DFT results

formula	space group	system	theory	remark	result
rhombohedral IGZO	R3m, #160	Mn incorporated on the Zn sublattice	HSE06	-	distance from the Mn atom to its nearest neighbour, O (charge 0) 2.04 Å; displacement of the Mn atom from the lattice site (charge 0) 0.03 Å
B-Ta2O5	C2/c	Mn on Ta's site	HSE06	-	distance from the Mn atom to its nearest neighbour, O (charge -1) 1.78 Å; displacement of the Mn atom from the lattice site (charge -1) 0.14 Å; distance from the Mn atom to its nearest neighbour, O (charge -2) 1.82 Å; displacement of the Mn atom from the lattice site (charge -2) 0.10 Å; distance from the Mn atom to its nearest neighbour, O (charge -3) 2.01 Å; displacement of the Mn atom from the lattice site (charge -3) 0.05 Å
α-gallia	R-3c, #167	Mn incorporated on the Ga sublattice	r²SCAN	-	distance from the Mn atom to its nearest neighbour, O (charge +3) 1.73 Å; displacement of the Mn atom from the lattice site (charge +3) 0.08 Å; distance from the Mn atom to its nearest neighbour, O (charge +2) 1.81 Å; displacement of the Mn atom from the lattice site (charge +2) 0.09 Å; distance from the Mn atom to its nearest neighbour, O (charge +1) 1.88 Å; displacement of the Mn atom from the lattice site (charge +1) 0.12 Å
bixbyite yttrium(III) oxide	-	Mn incorporated on the Y sublattice, Wyckoff 8a site, 6-fold coordinated by O, mean neighbour distance 2.28 Å	HSE06	this charge state isn't settled	distance from the Mn atom to its nearest neighbour, O (charge -1) 2.29 Å; displacement of the Mn atom from the lattice site (charge -1) 0.00 Å
α-SnO	P4/nmm	Mn on Sn's site	r²SCAN+rVV10	-	distance from the Mn atom to its nearest neighbour, O (charge 0) 2.08 Å; displacement of the Mn atom from the lattice site (charge 0) 0.35 Å
rutile titania	-	interstitial Mn	HSE06	-	distance from the Mn atom to its nearest neighbour, O (charge +7) 1.79 Å; distance from the Mn atom to its nearest neighbour, O (charge +4) 1.81 Å; distance from the Mn atom to its nearest neighbour, O (charge +3) 1.81 Å; distance from the Mn atom to its nearest neighbour, O (charge +2) 1.92 Å; distance from the Mn atom to its nearest neighbour, O (charge +1) 1.92 Å
monoclinic ZrO2	P21/c	Mn on Zr's site	DD-RSH-CAM	-	distance from the Mn atom to its nearest neighbour, O (charge +3) 1.80 Å; displacement of the Mn atom from the lattice site (charge +3) 0.43 Å; distance from the Mn atom to its nearest neighbour, O (charge +1) 1.86 Å; displacement of the Mn atom from the lattice site (charge +1) 0.42 Å; distance from the Mn atom to its nearest neighbour, O (charge 0) 1.85 Å; displacement of the Mn atom from the lattice site (charge 0) 0.31 Å
bixbyite indium sesquioxide	Ia-3, #206	interstitial Mn	DD-RSH-CAM	this charge state isn't settled	distance from the Mn atom to its nearest neighbour, O (charge +5) 1.88 Å; distance from the Mn atom to its nearest neighbour, O (charge +3) 1.89 Å; distance from the Mn atom to its nearest neighbour, O (charge +2) 2.12 Å
rock-salt magnesia	-	interstitial Mn	r²SCAN	this charge state isn't settled	distance from the Mn atom to its nearest neighbour, O (charge +2) 1.80 Å